crystal; space group; system; functional; remark; result
gas-phase dissociation Ti(CH2Ph)Cl3 → Ti(CH2Ph)Cl2 + Cl; -; -; r2SCAN-D4//ωB97X-D3(BJ); not checked against measurements; BDE at 0 K 4.12 eV
Pca2₁ Hf0.5Zr0.5O2 with La on 6.25% and W on 3.12% of the cation sites; -; stress-free, one quasi-random Zr15Hf14La2WO64 cell, uniform polarization reversal through the tetragonal structure; HSE06 on r2SCAN+rVV10 geometries; -; calculated electronic band gap (at the transition state) 4.42 eV
Mo on the Ru site at the coincidence interface between RuAl(110) and Si-terminated 3C-SiC(111); -; one solute atom per 1.64 nm², matched at 13:20 surface cells, rotated by 16.1°, SiC strained by 0.8% and -1.3%; r2SCAN meta-GGA; "not checked against measurements; an idealized interface, with no sites tried inside the SiC; the host has moments that may be an artifact"; fracture-surface segregation energy of a substitutional solute relative to bulk RuAl, solute on the RuAl side (negative if bound) -0.93 eV
β-Si3N4; -; Hf-for-Si substitution paired with a Hf-for-Si substitution (Hf_Si–Hf_Si), charge -2, atom: Hf with 5 N at 1.99 to 2.90 Å, part of the defect; r2SCAN meta-GGA; -; ground-state Bader charge of Hf 2.13 e
AlTi; P4/mmm; V_Al–Cl complex, Cl next to 4 Ti and 4 Al, including the vacancy's formation, Cl taken from HCl with release of H2, removed Al referred to the pure element; r2SCAN meta-GGA; "not checked against measurements; run without spin, though r2SCAN would give the crystal moments"; "energy of solution ΔE_sol (ZPE not included) 2.66 eV; E_sol (with ZPE) 2.65 eV"
monoclinic Ga2O3; -; interstitial O paired with a Zr-for-Ga substitution (O_i–Zr_Ga), charge 0, spin 1/2, on the Ga site with 6 O at a mean 2.00 Å, about C1 symmetry, nucleus: O with 2 Ga at 1.86 to 1.92 Å, 1 O at 2.05 Å and 1 Zr at 2.06 Å, 2.05 Å from the atom with the most spin; PBEsol on HSE06 geometries; this charge is never the stable one; "isotropic ¹⁷O hyperfine constant A_iso -34.6 MHz; ¹⁷O anisotropic hfi parameter (A∥ − a)/2 -46.5 MHz; ¹⁷O nuclear quadrupole coupling e²Qq/h -2.46 MHz; net unpaired spin inside the atomic Voronoi polyhedron 0.271 electrons"
AlGaSe2Te monolayer (α-In2Se3 type, Se-Al-Te-Ga-Se bottom to top); -; the polar form is the one with its fourfold metal below, in a form with the polarity reversed, on its own relaxed lattice; r2SCAN+rVV10; "not checked against measurements; rough, as the gap is nearly or fully closed; the gap closes away from the polar form, so it's sensitive to the k-mesh; the polar form is unstable"; relative energy with respect to the polar structure -356.33 meV per 5-atom cell
NiSi; Pnma; additional atom of magnesium, having taken the site of one Ni, which it pushed off; r2SCAN meta-GGA; -; "q_Bader(Mg) 1.60 e; atomic magnetic moment of magnesium 0 μ_B; defect relaxation volume 22.4 Å^3; minimum Mg-Ni distance 2.38 Å; minimum Mg-Si distance 2.45 Å"